DFT results

With PET-OMAD-S (machine-learned potential), we obtain for a neutral In-on-Ga antisite in Li3InGa (space group R3m) (35-atom cell, from the pure elements) an E_form of 0.01 eV.
With HSEsol, we obtain for HgZn3S2Te2 (space group P1) a calculated band-gap energy of 0.50 eV.
With DFT-PBEsol, we obtain for Al substituting for Si in SiGe3O8 (space group C2) (1 in 4) a net magnetic moment of the simulation cell (spin only) of 1 μB and a max. atomic spin moment m_s of 0.163 μB.
Calculations on Sn on a lattice site in cubic Co (space group Fm-3m, #225) (1 of 27 replaced) with WC yield a D(E) averaged from about 0.4 eV below to about 0.4 eV above E_F of 1.138 states/eV per atom, a spin polarization near the Fermi level of -63.68 % and a max. atomic spin moment m_s of 1.725 μB.